Computed values

We ran MS0 on a vanadium substitutional on Zr in L12 ZrAl₃ in Pm3̄m, no. 221 (on 1 of 8 sublattice sites) and found that its electronic DOS in a window of about ±0.4 eV centered on the Fermi energy is 0.436 states/eV per atom.